| Compound | Symmetry | System | expt. | Method | Remark | Computed band gap [eV] |
|---|---|---|---|---|---|---|
| IF$_5$ | Cmc2$_1$, No. 36 | - | - | r²SCAN+D3(BJ) | - | 5.28 |
| V2NiRh | Cmcm | +3% uniaxial strain along [100], other dimensions held | - | r2SCAN | - | 0.00 |
| SrPb$_4$Se$_4$S | Immm, No. 71 | - | - | PBEsol | - | 0.78 |
| CdPbSeTe | P4/nmm, No. 129 | - | - | HSE06 | - | 0.55 |
| In2TaNbO8 | P2 | - | - | GLLB-SC | - | 5.92 |
| AlBP$_2$ | R3m, No. 160 | - | - | r2SCAN | - | 0.93 |
| Ge$_6$Se$_5$Te | C2/m, No. 12 | under uniaxial strain of +3% in the [100] direction, other dimensions fixed | - | GW (G0W0@r²SCAN) | doubtful: the gap is so narrow that the bands may be crossed or inverted | 0.09 |
| HfZr$_2$S$_2$Te$_3$Se | Cm, No. 8 | 38% unlike-species pairs, Cm ordering | - | r²SCAN+D3(BJ) | - | 0.00 |
| CoPd$_3$ | R$\bar{3}$m, No. 166 | 15 GPa | - | HSE06 | - | 0.00 |
| C$_{16}$H$_4$Cl$_4$N$_4$ | P$\bar{1}$, No. 2 | biaxially strained by +0.5% in the (010) plane | - | evGW0@r²SCAN | - | 3.32 |
| MnPt$_3$Ni$_4$ | P4/mmm, No. 123 | - | - | PBEsol+DMFT | not the ground state | 0.00 |
| ZrS$_3$ | P2$_1$/m, No. 11 | under uniaxial strain of -2.25% in the [001] direction, other dimensions fixed | unstrained ZrS3 (ZrSe3 type, P21/m): optical gap = 2.2 eV (optical absorption) | r²SCAN+rVV10 | - | 1.44 |